Simulation summary

Crystal & Case & Functional & Result \\
\hline
second transition state in the aqueous oxidation of the Ge-Ge bond of Ge(OGeH3)(GeH3)2-GeH3 (a cluster model of germanium under its native oxide) by HO2⁻ & 3 further explicit waters, etchant at 1 mol/L, multistep oxidation; at this point: Ge-O forms, Ge-Ge breaks and O-O breaks & ωB97M-V/SMD//B3LYP-D4 & WBI(Ge–Ge_leaving) 0.59; IAO charge on the central Ge atom 0.65 e; IAO-derived partial atomic charge on the Ge being displaced 0.14 e \\
the first intermediate in the aqueous cleavage of the Ge-Ge bond of Ge(GeH3)2(OH)-GeH3 (a cluster model of germanium) by HF with H3O⁺ & 3 further explicit waters, etchant at 1 mol/L, its parts already together, associative path; at this point: adduct & ωB97M-V/SMD//B3LYP-D4 & WBI(Ge–Ge_leaving) 0.97; IAO charge on the central Ge atom 0.44 e; IAO-derived partial atomic charge on the Ge being displaced 0.30 e; Wiberg index of the Ge–F bond just formed 0.43 \\